Simulation summary

r²SCAN predicts that TlSr2ScO5 [Ima2] has an oxygen 2p occupation number per atom of 5.1 and an occupied O 2p band centre relative to the VBM of -1.76 eV. r²SCAN predicts that Er2Pd2Pb [P4/mbm] has a lead 6p occupation number per atom of 2.9 and an occupied Pb 6p band centre relative to EF of -2.64 eV. r²SCAN predicts that Pb2BaBrF5 [P4/nmm, No. 129] has a barium 5p occupation number per atom of 5.9, an occupied Ba 5p band centre relative to the VBM of -10.33 eV, a lead 6s occupation number per atom of 1.9, an occupied Pb 6s band centre relative to the VBM of -5.11 eV, a lead 6p occupation number per atom of 0.8 and an occupied Pb 6p band centre relative to the VBM of -3.13 eV. r2SCAN+rVV10 gives BaPuO8Te2 [C2/m, No. 12] a barium 5p occupation number per atom of 5.9, an occupied Ba 5p band centre relative to the VBM of -10.65 eV, a plutonium 6d occupation number per atom of 1.6, an occupied Pu 6d band centre relative to the VBM of -3.85 eV, a plutonium 5f occupation number per atom of 4.8 and an occupied Pu 5f band centre relative to the VBM of -1.69 eV. r²SCAN gives Ca2Ni3Cu [R-3m] a nickel 3d occupation number per atom of 9.0, an occupied Ni 3d band centre relative to EF of -1.51 eV, a copper 3d occupation number per atom of 9.8 and an occupied Cu 3d band centre relative to EF of -3.23 eV. r2SCAN+rVV10 predicts that Zn2BaRb2S4 [C2/m, No. 12] has a rubidium 4p occupation number per atom of 6.0, an occupied Rb 4p band centre relative to the VBM of -10.53 eV, a barium 5p occupation number per atom of 6.0, an occupied Ba 5p band centre relative to the VBM of -11.80 eV, a zinc 3d occupation number per atom of 10 and an occupied Zn 3d band centre relative to the VBM of -6.20 eV. r2SCAN+rVV10 gives SnB2F8 [C2/m, No. 12] a tin 5s occupation number per atom of 1.9, an occupied Sn 5s band centre relative to the VBM of -2.34 eV, a tin 5p occupation number per atom of 0.6, an occupied Sn 5p band centre relative to the VBM of -4.34 eV, a boron 2p occupation number per atom of 0.8 and an occupied B 2p band centre relative to the VBM of -5.64 eV. r²SCAN gives PtTbGe [Pnma, No. 62] a germanium 4p occupation number per atom of 3.0 and an occupied Ge 4p band centre relative to EF of -3.26 eV.